First-principles data

α-Al₂O₃ (0001) (hydroxylated, bridging OH: 15.3 nm⁻²), O atom (in C4H10AlO4; bonded to C and Al; accepting an H bond from O) of the adsorbed product of the step O-AlMe(OiPr)* + O3 → O-Al(OiPr)(OOOMe)* (earlier: AlMe2(OiPr) monomer binds at O-H and loses Me as CH4), θ = 0.73 nm⁻² | r²SCAN+rVV10 (remark: the product may have lower forms) | bond length O-C: 1.41 Å | bond length O-Al: 1.78 Å | hydrogen-bond length from H to its acceptor (accepted from O): 1.84 Å | height above the adsorbate-free surface's top heavy atom: 2.2 Å
an O vacancy holding two H in amorphous In-Ga-Zn oxide (In:Ga:Zn = 1:1:4) | HSE06 (relaxed in HSE06) (remark: a learned potential made the glass; not checked against measurements) | standard deviation over sites of the lowest single-hop barrier (charge 0, from two H on metals to one H on metal and a hydroxyl): 0.25 eV
breakdown of CF₃C(O)CC(CF)O already adsorbed on rhodium (100) into CF₃C(O)CCO* and CF* | r²SCAN+rVV10//rev-vdW-DF2 (remark: not checked against measurements) | reaction energy (each species adsorbed separately): -0.55 eV
monolayer Al₂SSe₂ in the α-In₂Se₃ structure with atomic sequence S–Al–Se–Al–Se from bottom to top, AbBaC polar variant clamped to the reference lattice, the reference being the polar form with tetrahedral metal at the bottom | r²SCAN (remark: not checked against measurements) | energy relative to the polar form: -4.91 meV per 5-atom cell
orthorhombic Ag₂Ca [Imma, orthorhombic], (110) surface orientation, [11̄1] transport direction, no grain boundaries, purely diffuse surface scattering | r²SCAN + a Boltzmann size-effect model (remark: not checked against measurements; its bulk resistivity comes from a calculation that missed its lab check) | square-wire resistivity at 295 K (5 nm wide): 43.3 μΩ cm | square-wire resistivity at 295 K (10 nm wide): 25.8 μΩ cm | square-wire resistivity at 295 K (20 nm wide): 16.9 μΩ cm
In-adatom-stabilized clean InN(0001)-(2×2) surface, reaction N2H4(g) → NH2* + NH2* (dissociative adsorption; NH2 goes to the In rest atom and NH2 to the In adatom) at an adatom and the nearest rest atom (bare In and bare In), cell cross-section 1.30 nm² parallel to the surface | r²SCAN+rVV10 (remark: a structure isn't fully relaxed) | zero-point correction to the activation barrier (from the adsorbed state): -0.14 eV | zero-point correction to the transition-state energy (relative to the separated reactants): -0.06 eV
amorphous oxide with a metal composition of In:Ga:Zn = 5:1:6, Zn atom (with a share of the trapped electrons; neighbours O at 1.97, 2.01 and 2.16 Å; nearest metal In at 2.71 Å; 1.57 Å from the defect) at an O vacancy (charge 0; the missing O was bonded to 3 In and 1 Zn; nearest metals Zn at 1.6 Å, In at 2.1 Å, In at 2.3 Å, In at 2.8 Å and In at 2.9 Å) | LAK on r²SCAN geometries (remark: such values missed their lab check; a learned potential made the glass) | quadrupole coupling C_Q of ⁶⁷Zn: 20.1 MHz | field-gradient asymmetry η: 0.72
monoclinic O₂Zr, defect pair of nitrogen at the oxygen position and chlorine at the oxygen position, charge -1, spin 1/2, on the O site with 4 Zr at a mean 2.21 Å and the O site with 3 Zr at a mean 2.09 Å, about C1 symmetry, nucleus: Zr with 7 O at 2.04 to 2.31 Å, 3.27 Å from the atom with the most spin | HSE (remark: hardly checked against measurements for such a metal; much of the isotropic part may be the PAW potential's error; the isotropic part is numerically unsure by about 3 MHz; the orbital term is left out, and may be large; the isotropic part lacks core polarization) | isotropic ⁹¹Zr hyperfine coupling a: 4.39 MHz
reaction SiH3CH3* → CH3* + SiH3* on Si-terminated PtSi(011) (axes b < a < c) precovered with 4.4 PF3 per nm², 1.58 nm² of surface per periodic cell | r²SCAN+rVV10//rev-vdW-DF2 (remark: the same calculation in rev-vdW-DF2 missed its lab check on clean surfaces' barriers; the layer rearranges into a lower form than its reference; counts from the reactant's rearranged layer; the search may have missed a lower arrangement of the layer) | activation barrier from the adsorbed reactant: 1.08 eV
amorphous indium zinc oxide with an atomic In:Zn ratio of 2:1, O atom (bonded to 1 In and 3 Zn; 2.60 Å from the defect) at interstitial H (charge -1; as H on metal; nearest metals Zn at 2.0 Å, In at 2.0 Å, Zn at 2.0 Å, Zn at 2.3 Å and Zn at 3.1 Å) | LAK on r²SCAN geometries (remark: such values missed their lab check; a learned potential made the glass; it may ionize in a larger cell; usually not the lowest form at this charge) | quadrupole coupling C_Q of ¹⁷O: 2.71 MHz
amorphous gallium zinc oxide with an atomic Ga:Zn ratio of 1:5, O vacancy holding two H (charge +2) | r²SCAN (remark: not checked against measurements; a learned potential made the glass; with the core hole its sign may differ; some sites include a lasting rearrangement of the glass) | scatter (1σ) of the initial-state O 1s binding-energy shift (among 7 sites, each averaged over the O other than a hydroxyl's within 4 Å of the defect, relative to the same atoms without it): 0.09 eV
β-Ga₂O₃, defect pair of a hydrogen interstitial defect and lithium at the gallium position, charge 0, spin 1/2, on the Ga site with 4 O at a mean 1.84 Å, about C1 symmetry, nucleus: Ga with 4 O at 1.82 to 1.89 Å, 1.89 Å from the atom with the most spin | PBEsol on HSE06 geometries (remark: the isotropic part lacks core polarization) | isotropic ⁶⁹Ga hyperfine coupling a: -66.5 MHz | axial ⁶⁹Ga hyperfine coupling b (A∥ = a + 2b): 1.38 MHz
cubic CeO₂, argon interstitial defect | r²SCAN with HSE06 band edges (remark: the carriers may be the host's own; a lower state may be missing; a further charge may be stable) | lowest stable charge: 0.00 e
decomposition of SiH₄* to SiH₃* + H* over silicon-terminated NiSi₂(111) with preadsorbed nickel (15.6 atoms/nm²), 1.15 nm² of surface per periodic cell | RPBE//rev-vdW-DF2 (remark: it binds differently on the clean surface) | energy of the transition state less that on the clean surface, both relative to the gas: -1.86 eV
amorphous SiO₂ presenting 1.4 free OH per nm², reaction Si(hfac)4* + 4 H* (on O) → Si vacancy holding 4 H + Si(hfac)4(g) at a top Si atom (originally bonded to 4 O), simulation cell with a 1.45 nm² cross-section parallel to the surface | ωB97M-V//r²SCAN+rVV10 (remark: not checked against measurements; a state may be metastable; another Si also takes a fifth neighbour, which the equation doesn't show; crowded by its periodic images; one patch of a glass that a learned potential made; the site is in a strained three-membered ring; the surface is metastable, as it has a lower form) | desorption energy of the etch product: 1.77 eV
Sb interstitial in a-La₂O₃, charge q = -1, EF − E_VBM = Eg/2, mean of the per-cell minimum-energy sites | r²SCAN (remark: not checked against measurements; a learned potential made the glass; the glass settled further in some cells) | solution energy (against bulk Sb): 0.96 eV | solution energy (against a free Sb atom): -1.58 eV
second transition state in the aqueous cleavage of the Si-Ge bond of SiH2(OH)-GeH3 (a cluster model of SiGe) by F⁻ with NH4⁺, 3 further explicit waters, etchant at 1 mol/L, its parts already together, associative path; at this point: Si-Ge breaks | B3LYP-D4/C-PCM | Si-Ge distance (bond to the leaving group): 3.290 Å | magnitude of the imaginary frequency: 37 cm-1
Al interstitial in a-Nb₂O₅, total charge +3, sample mean over the set of cells | RPA on r²SCAN's orbitals (remark: not checked against measurements; a learned potential made the glass; from 1 of 2 cells) | change from r2SCAN in the barrier to migrate 10 Å from its lowest site: 0.05 eV
amorphous oxide with a metal composition of In:Ga:Zn = 2:1:3, O atom (bonded to 1 In and 2 Ga at 1.86 to 2.19 Å), quenched sample no. 5, free of defects | HSE06 on r²SCAN geometries (remark: such values missed their lab check; a learned potential made the glass) | quadrupole coupling C_Q of ¹⁷O: 5.36 MHz
tetragonal ordered In₀.₅Al₀.₅P [P4̄m2, tetragonal], chromium at the aluminum position, dopant-favourable growth limit, (Δμ_Cr, Δμ_Al) = (-1.01, -1.35) eV with respect to the elements | r²SCAN with HSE06 band edges (remark: the defect may not keep this charge in a larger cell; not checked against measurements) | formation energy with Fermi level at valence band top (charge +2): 1.53 eV
a-C:H (36 at.% H, C₉₆H₅₄), reaction C=C + NH3 → C(NH2)-CH of one molecule with one C=C bond, at one 1.34 Å bond picked as typical, with the attacked C bonded to 1 H and 2 C, and the double bond's other C to 3 C at angles of 117° and 126° to the bond | r²SCAN on r²SCAN+rVV10 geometries (remark: barely checked against measurements; the glass is a bond-switching model; probably about 0.2 eV too low, to judge by coupled cluster on molecules) | transition-state energy (relative to the free gas and the empty glass): 3.53 eV | activation barrier (from the molecule's lowest state beside the bond): 2.62 eV
A-La₂O₃, defect pair of a vacancy on the oxygen sublattice and hafnium at the lanthanum position, charge 0, spin 1/2, on the O site with 4 La at a mean 2.39 Å, about Cs symmetry, nucleus: La with 6 O at 2.34 to 2.76 Å, 3.86 Å from the atom with the most spin | r²SCAN on HSE06 geometries (remark: this charge is never the stable one) | net spin on the atom (in its Voronoi cell): 0.121 electrons
an extra In atom in amorphous Y2O3, charge +1, mean over cells' lowest sites | r²SCAN (remark: a learned potential made the glass) | Bader charge of In: 0.66 e | net spin moment: 0.0 μB
Ge(110) covered with hydrogen except at the reacting site, band of the scissor of BH2 bonded to Ge (one mode per cell) at the reacting site after the step BH3(g) → BH2* + H* (at two bonded surface atoms (bare Ge and bare Ge)), cell covering 1.4 square nanometres | rev-vdW-DF2 (remark: not checked against measurements; the product may have lower forms) | infrared intensity (per cell, field normal to the surface): 13 km/mol
protolysis RuOF₄ + (CH₃)₂NNH₂ → RuO(CH₃N(CH₃)NH)F₃ + HF (gas phase) | r²SCAN-D4//ωB97X-D3(BJ) (remark: the same calculation in ωB97M-V missed its lab check on activation energies) | activation enthalpy at 298 K (from separated reactants, singlet path): -108.5 kJ/mol
o-HfO₂ [Pca2₁, orthorhombic], defect pair of tantalum at the hafnium position and magnesium at the hafnium position, charge -2, spin 1/2, about C1 symmetry, nucleus: Mg with 6 O at 2.12 to 2.30 Å, part of the defect, 3.65 Å from the atom with the most spin | PBEsol on HSE06 geometries (remark: the electron may be partly the host's own; the isotropic part lacks core polarization) | isotropic ²⁵Mg hyperfine coupling a: -0.43 MHz | axial ²⁵Mg hyperfine coupling b (A∥ = a + 2b): -0.08 MHz
reaction WH2Cp2(g) + 10 H2O(g) → W(s) + 10 CO(g) + 16 H2(g) | ωB97M(2) with measured sublimation enthalpies (remark: the same calculation in ωB97M-V missed its lab check) | reaction enthalpy at 298 K: 11.40 eV
an O vacancy with added F near the interface of orthorhombic Hf0.5Zr0.5O2(100) on amorphous SiO2, 1.9 Å into the amorphous SiO2 from interface 1 | HISS (remark: one site in one model; a metastable level in HSE06; the same calculation in HSE06 missed its lab check) | transition level above valence band of orthorhombic Hf0.5Zr0.5O2 (+1/0): 5.16 eV | transition level above valence band of orthorhombic Hf0.5Zr0.5O2 (0/-1): 2.87 eV
an O vacancy with added S near the interface of amorphous Al2O3 on β-Ga2O3(-201), 1.1 Å into the β-Ga2O3 from interface 1 | r²SCAN (remark: one site in one model; a metastable level in HSE06; the same calculation in HSE06 missed its lab check) | transition level above valence band of β-Ga2O3 (+2/+1): 0.77 eV | transition level above valence band of β-Ga2O3 (+1/0): 0.96 eV
amorphous In-Zn oxide (In:Zn = 1:2), O atom (bonded to 4 Zn; 3.11 Å from the defect) at an O vacancy (charge +2; the missing O was bonded to 2 In and 2 Zn; nearest metals Zn at 1.7 Å, In at 2.2 Å, In at 2.3 Å, Zn at 2.9 Å and Zn at 3.2 Å) | r²SCAN (remark: such values missed their lab check; a learned potential made the glass) | quadrupole coupling C_Q of ¹⁷O: 2.27 MHz | field-gradient asymmetry η: 0.29
near-surface outward diffusion of atomic N in the Al-terminated NiAl(100) slab, 7 N adatoms per cell (10.6 per nm²), the least tightly bound one going from its lowest-energy absorbed state 2.15–4.3 Å deep to the lowest-energy one up to 2.15 Å deep, the rest staying on the surface | BEEF-vdW on rescaled rev-vdW-DF2 geometries (remark: not checked against measurements; not the effective barrier, as the route passes a lower minimum that would trap the atom) | energy of the saddle point relative to the starting site (without zero-point energy): 2.78 eV
amorphous oxide with a metal composition of In:Ga:Zn = 4:1:1, Ga atom (with a share of the trapped electrons; neighbours O at 1.88, 1.89 and 1.90 Å; nearest metal In at 2.73 Å; 1.61 Å from the defect) at an O vacancy (charge 0; the missing O was bonded to 2 In and 1 Ga; nearest metals Ga at 1.6 Å, In at 1.8 Å, In at 2.5 Å, In at 3.3 Å and In at 3.5 Å) | r²SCAN (remark: not checked against measurements; a learned potential made the glass; with the core hole its sign may differ) | initial-state Ga 1s binding-energy shift (relative to its element's mean in the defect-free film): 0.12 eV | initial-state Ga 1s binding-energy shift (relative to the same atom without the defect): 0.34 eV